rhombohedral SnLiS2 (No. 166); r²SCAN; heat of formation -0.81 eV atom⁻¹
monoclinic VGaBr4 (No. 12); r²SCAN+U+rVV10; net magnetization 0.00 Bohr magnetons per atom
monoclinic CrLi4SiO6 (No. 5); r²SCAN+U; net magnetization 0.24 T
orthorhombic Al5Ru6Ge (No. 65); r²SCAN; minimum Ru–Al interatomic distance 2.56 Å; minimum Ru–Ge interatomic distance 2.56 Å